HSE06 predicts that electron carriers in tetragonal PrAsO4 in I41/a, no. 88 has a S (300 K, doping 1e+18 cm⁻³) of -548 μV K⁻¹, a S (300 K, doping 1e+19 cm⁻³) of -363 μV K⁻¹, a S (300 K, doping 1e+20 cm⁻³) of -222 μV K⁻¹ and a S (300 K, doping 1e+21 cm⁻³) of -93 μV K⁻¹.
r2SCAN + SOC gives p-type transport in triclinic NbS2Br2 in P-1, no. 2 a S (300 K, doping 1e+18 cm⁻³) of 684 μV K⁻¹, a S (300 K, doping 1e+19 cm⁻³) of 486 μV K⁻¹, a S (300 K, doping 1e+20 cm⁻³) of 289 μV K⁻¹ and a S (300 K, doping 1e+21 cm⁻³) of 102 μV K⁻¹.
r2SCAN + SOC predicts that p-type transport in tetragonal Sr3Ag2Sc2O5S2 in I4/mmm, no. 139 has a S (300 K, doping 1e+18 cm⁻³) of 620 μV K⁻¹, a S (300 K, doping 1e+19 cm⁻³) of 422 μV K⁻¹, a S (300 K, doping 1e+20 cm⁻³) of 225 μV K⁻¹ and a S (300 K, doping 1e+21 cm⁻³) of 50 μV K⁻¹.
r2SCAN + SOC predicts that electron carriers in rhombohedral InS in R-3m, no. 166 has a S (300 K, doping 1e+18 cm⁻³) of -277 μV K⁻¹, a S (300 K, doping 1e+19 cm⁻³) of -109 μV K⁻¹ and a S (300 K, doping 1e+20 cm⁻³) of -29 μV K⁻¹.
HSE06 + SOC predicts that p-type transport in orthorhombic CsAgBr2 in Cmcm, no. 63 has a S (300 K, doping 1e+18 cm⁻³) of 660 μV K⁻¹, a S (300 K, doping 1e+19 cm⁻³) of 462 μV K⁻¹, a S (300 K, doping 1e+20 cm⁻³) of 263 μV K⁻¹ and a S (300 K, doping 1e+21 cm⁻³) of 76 μV K⁻¹.
r2SCAN + SOC gives p-type transport in Bi2Te3-type In2Te3 (remark: The undoped crystal's own electrons and holes change the coefficient by 10 μV/K or more up to 10²¹ per cm³ at 300 K, up to 10²¹ at 600 K and up to 10²¹ at 900 K, and the second set's often at heavier doping and lower temperature too. Those values hang on the overlap, and on giving electrons and holes the same relaxation time. r2SCAN can close a real gap. HSE06 gives these bands no gap) a S (300 K, doping 1e+18 cm⁻³) of 4 μV K⁻¹, a S (300 K, doping 1e+19 cm⁻³) of 4 μV K⁻¹, a S (300 K, doping 1e+20 cm⁻³) of 4 μV K⁻¹ and a S (300 K, doping 1e+21 cm⁻³) of 2 μV K⁻¹.
r2SCAN + SOC gives p-type transport in tetragonal AgGaS2 a S (300 K, doping 1e+18 cm⁻³) of 557 μV K⁻¹, a S (300 K, doping 1e+19 cm⁻³) of 364 μV K⁻¹, a S (300 K, doping 1e+20 cm⁻³) of 206 μV K⁻¹ and a S (300 K, doping 1e+21 cm⁻³) of 100 μV K⁻¹.
HSE06 + SOC gives electron carriers in monoclinic Ag2BiScS4 in P2/m, no. 10 a S (300 K, doping 1e+18 cm⁻³) of -440 μV K⁻¹, a S (300 K, doping 1e+19 cm⁻³) of -251 μV K⁻¹, a S (300 K, doping 1e+20 cm⁻³) of -117 μV K⁻¹ and a S (300 K, doping 1e+21 cm⁻³) of -55 μV K⁻¹.
r2SCAN + SOC gives p-type transport in trigonal Mg2ZnP2 in P3m1, no. 156 a S (300 K, doping 1e+18 cm⁻³) of 463 μV K⁻¹, a S (300 K, doping 1e+19 cm⁻³) of 271 μV K⁻¹, a S (300 K, doping 1e+20 cm⁻³) of 126 μV K⁻¹ and a S (300 K, doping 1e+21 cm⁻³) of 55 μV K⁻¹.
HSE06 + SOC predicts that electron carriers in cubic UO3 in Pm-3m, no. 221 has a S (300 K, doping 1e+18 cm⁻³) of -744 μV K⁻¹, a S (300 K, doping 1e+19 cm⁻³) of -546 μV K⁻¹, a S (300 K, doping 1e+20 cm⁻³) of -348 μV K⁻¹ and a S (300 K, doping 1e+21 cm⁻³) of -154 μV K⁻¹.
r2SCAN + SOC predicts that electrons in BeBr2 in Ibam has a S (300 K, doping 1e+18 cm⁻³) of -418 μV K⁻¹, a S (300 K, doping 1e+19 cm⁻³) of -227 μV K⁻¹, a S (300 K, doping 1e+20 cm⁻³) of -87 μV K⁻¹ and a S (300 K, doping 1e+21 cm⁻³) of -48 μV K⁻¹.
r2SCAN + SOC predicts that p-type transport in monoclinic AgCuIn2Te2Se2 in C2, no. 5 (remark: The undoped crystal's own electrons and holes change the coefficient by 10 μV/K or more up to 10¹⁸ per cm³ at 300 K, up to 10¹⁹ at 600 K and up to 10²⁰ at 900 K, and the second set's often at heavier doping and lower temperature too. Those values, of which some even have their sign reversed, hang on the gap, and on giving electrons and holes the same relaxation time. r2SCAN usually makes a gap too narrow. HSE06 gives these bands a gap of 0.65 eV) has a S (300 K, doping 1e+18 cm⁻³) of 351 μV K⁻¹, a S (300 K, doping 1e+19 cm⁻³) of 265 μV K⁻¹, a S (300 K, doping 1e+20 cm⁻³) of 120 μV K⁻¹ and a S (300 K, doping 1e+21 cm⁻³) of 47 μV K⁻¹.
r2SCAN + SOC gives electron carriers in trigonal Sm2O2Se in P-3m1, no. 164 a S (300 K, doping 1e+18 cm⁻³) of -490 μV K⁻¹, a S (300 K, doping 1e+19 cm⁻³) of -295 μV K⁻¹, a S (300 K, doping 1e+20 cm⁻³) of -121 μV K⁻¹ and a S (300 K, doping 1e+21 cm⁻³) of -31 μV K⁻¹.
r2SCAN + SOC predicts that p-type transport in orthorhombic PbLa3VO8 in Cmcm, no. 63 has a S (300 K, doping 1e+18 cm⁻³) of 727 μV K⁻¹, a S (300 K, doping 1e+19 cm⁻³) of 529 μV K⁻¹, a S (300 K, doping 1e+20 cm⁻³) of 330 μV K⁻¹ and a S (300 K, doping 1e+21 cm⁻³) of 133 μV K⁻¹.
r2SCAN + SOC predicts that p-type transport in vacancy-ordered double perovskite Rb2SnBr6 in Fm-3m, no. 225 has a S (300 K, doping 1e+18 cm⁻³) of 612 μV K⁻¹, a S (300 K, doping 1e+19 cm⁻³) of 415 μV K⁻¹, a S (300 K, doping 1e+20 cm⁻³) of 231 μV K⁻¹ and a S (300 K, doping 1e+21 cm⁻³) of 100 μV K⁻¹.
HSE06 + SOC predicts that p-type transport in monoclinic BaBiBS4 in C2/m, no. 12 has a S (300 K, doping 1e+18 cm⁻³) of 518 μV K⁻¹, a S (300 K, doping 1e+19 cm⁻³) of 323 μV K⁻¹, a S (300 K, doping 1e+20 cm⁻³) of 146 μV K⁻¹ and a S (300 K, doping 1e+21 cm⁻³) of 45 μV K⁻¹.